DFT results

compound, symmetry, system, functional, remark, top optical phonon [cm⁻¹]
KSbTe₂, P4mm, -, PET-OMat-S (machine-learned potential), without LO-TO splitting, 198
Ag₂CdSnSTe₃, Cm, -3% uniaxial strain along [010], PET-OMat-S (machine-learned potential), without LO-TO splitting, 271
Ge₃N₂O₃, Cmcm, -, HSE06, without LO-TO splitting, 916
HfAg₅, P4/mmm, +1% biaxial strain in the (001) plane, r²SCAN, without LO-TO splitting, 163
Cu₂ZnGeSeSTe₂, Cm, on the lattice of Cu2ZnSiSeSTe2, MACE-MPA-0 (machine-learned potential), without LO-TO splitting, 292
MoAu6Al, P4/mmm, -, PET-OMat-S (machine-learned potential), not the ground state; without LO-TO splitting, 164
Y2IrSi2, P4/mbm, -, PET-OMAD-S (machine-learned potential), without LO-TO splitting, 402
NaBrF₂, P6₃/mmc, -, r²SCAN, without LO-TO splitting, 519
BaFeAsO₆, P312, -, r²SCAN, not the ground state; without LO-TO splitting, 714
Ra₂AuInO₄, P4/mmm, -, PET-MAD-S 1.6 (machine-learned potential), without LO-TO splitting, 583
NiCo, Pm3̄m, -, HSE06, without LO-TO splitting, 238
Rb₂CdF₂Cl₂, I4/mmm, at 4.5 GPa, HSE06, without LO-TO splitting, 380